Computed values

| crystal | case | theory | remark | initial-state O 1s binding-energy shift (relative to its element's mean in the defect-free film) [eV] | initial-state O 1s binding-energy shift (relative to the same atom without the defect) [eV] |
|---|---|---|---|---|---|
| amorphous InGaZnO4 of low density (4.75 g/cm³) | O atom (bonded to 2 In and 1 Ga; 3.26 Å from the defect) at an O vacancy holding one H (charge -1; as H on metal; the missing O was bonded to 3 In; nearest metals In at 1.6 Å, In at 1.9 Å, In at 2.1 Å, Zn at 3.0 Å and Zn at 3.3 Å) | DFT-r2SCAN | not checked against measurements; a learned potential made the glass; it may ionize in a larger cell; metals trap two of the electrons, and in HSE06 such forms are almost never as stable as charge +1; without the cell's charged background, about 0.2 eV higher per unit of positive charge; with the core hole its sign may differ | -0.89 | -0.25 |